Simulation summary

MgScIrPt (space group F-43m)
functional: LDA
formation energy per atom: -0.89 eV/atom

BaLaO<sub>2</sub>Cl (space group P4mm)
functional: BLYP
formation energy per atom: -3.34 eV/atom

La<sub>2</sub>SrSnO<sub>6</sub> (space group R-3)
functional: r²SCAN
formation energy per atom: -3.06 eV/atom

Sr<sub>2</sub>CN<sub>2</sub>F<sub>2</sub> (space group P-3m1)
functional: optB88-vdW
formation energy per atom: -2.57 eV/atom

ScYO<sub>2</sub> (space group R-3m)
functional: HSE
formation energy per atom: -2.94 eV/atom

BSeF (space group Amm2)
functional: r2SCAN+D3(BJ)
formation energy per atom: -1.34 eV/atom

InGa<sub>5</sub>B<sub>2</sub>Sb<sub>8</sub> (space group R3m)
functional: MS-PBEl
remark: doubtful: it includes the strain energy of another functional's geometry
formation energy per atom: 0.13 eV/atom

Al<sub>4</sub>GeO<sub>8</sub> (space group C2/m)
functional: r2SCAN+D3(BJ)-ATM
remark: doubtful: it includes the strain energy of another functional's geometry
formation energy per atom: -2.98 eV/atom

ReAlPb (space group P4/nmm)
functional: PET-OMAD-S (machine-learned potential)
formation energy per atom: 0.27 eV/atom

In<sub>2</sub>Ga<sub>2</sub>TeSe<sub>5</sub> (space group Cm)
functional: PBEsol+D3
remark: doubtful: it includes the strain energy of another functional's geometry
formation energy per atom: -0.49 eV/atom

V6CoSe2 (space group P-62m)
functional: SCAN
remark: doubtful: it includes the strain energy of another functional's geometry
formation energy per atom: -0.23 eV/atom

NiAg<sub>2</sub>In (space group I4/mmm)
functional: optB86b-vdW
formation energy per atom: 0.04 eV/atom